At the r²SCAN level, silver antimony disulfide (AgSbS<sub>2</sub>) (R-3m, no. 166) shows a formation energy per atom of -0.2 eV/atom. In experiments on AgSbS2 (phase not stated), the formation enthalpy is -103 kJ/mol (298 K, EMF). At the PET-OMat-S (machine-learned potential) level, ZrRhCuIn (F-43m, no. 216) shows a formation energy per atom of -0.5 eV/atom. At the r²SCAN level, TbNiC2 (Amm2) shows a formation energy per atom of -0.5 eV/atom. According to r²SCAN, CdMg4O5 (I4/mmm) has a formation energy per atom of -2.6 eV/atom. According to LDA, Zr3Pt4As4 (I-42m) has a formation energy per atom of -0.8 eV/atom. According to PBEsol, Cd<sub>6</sub>Se<sub>5</sub>Te (P-3m1, no. 164) has a formation energy per atom of -0.4 eV/atom. According to TM, Ba2TaO4 (I4/mmm) has a formation energy per atom of -2.9 eV/atom. At the RPA@r²SCAN level, Pt<sub>5</sub>Al (Cmmm, no. 65) shows a formation energy per atom of -0.5 eV/atom. At the PBEsol level, CsClF2 (P63/mmc) shows a formation energy per atom of -1.8 eV/atom. According to PBEsol, calcium monoaluminate (CaAl<sub>2</sub>O<sub>4</sub>) (P2<sub>1</sub>/m, no. 11) has a formation energy per atom of -3.2 eV/atom. As measured, CaAl2O4 (P21/c) has a formation enthalpy of -560 kcal/mol (298 K). At the LDA level, Cu<sub>6</sub>Si (P4/mmm, no. 123) shows a formation energy per atom of 0.0 eV/atom. According to PBEsol, In2GaPBi2 (I-4m2) has a formation energy per atom of 0.0 eV/atom. According to r²SCAN+rVV10, GeSb<sub>2</sub>S<sub>4</sub> (R-3m, no. 166) has a formation energy per atom of -0.1 eV/atom. At the optB88-vdW level, Ti<sub>4</sub>CuAl (P4/mmm, no. 123) (remark: doubtful: it includes the strain energy of another functional's geometry) shows a formation energy per atom of -0.2 eV/atom. According to MACE-MPA-0 (machine-learned potential), Zr<sub>2</sub>CoGe<sub>2</sub> (C2/m, no. 12) has a formation energy per atom of -0.7 eV/atom. According to RPA@PBEsol, WMo<sub>2</sub>Co<sub>2</sub> (I4mm, no. 107) (remark: doubtful: it includes the strain energy of another functional's geometry) has a formation energy per atom of 0.1 eV/atom. At the LDA level, Ga<sub>2</sub>GeTe<sub>4</sub> (I-4m2, no. 119) (remark: doubtful: it includes the strain energy of another functional's geometry) shows a formation energy per atom of 0.0 eV/atom. According to PET-OMat-S (machine-learned potential), Zr<sub>4</sub>FePdP<sub>2</sub> (Pm, no. 6) has a formation energy per atom of -0.9 eV/atom. At the r²SCAN level, Ti5Ru6Al (Immm) shows a formation energy per atom of -0.9 eV/atom. At the RPA@PBEsol level, rock-salt ZrN (Fm-3m) (remark: doubtful: it includes the strain energy of another functional's geometry) shows a formation energy per atom of -1.8 eV/atom. When it is measured, the formation enthalpy is -87 kcal/mol (298 K). At the HSE06 level, Ta<sub>5</sub>C<sub>3</sub>As<sub>2</sub> (R-3m, no. 166) shows a formation energy per atom of -0.7 eV/atom. At the PBEsol level, KTe<sub>3</sub> (C2/m, no. 12) shows a formation energy per atom of -0.4 eV/atom. According to rSCAN, Pd<sub>3</sub>Al (I4/mmm, no. 139) (remark: doubtful: it includes the strain energy of another functional's geometry) has a formation energy per atom of -0.6 eV/atom. According to SevenNet-l3i5 (machine-learned potential), beta-TiPt has a formation energy per atom of -0.8 eV/atom.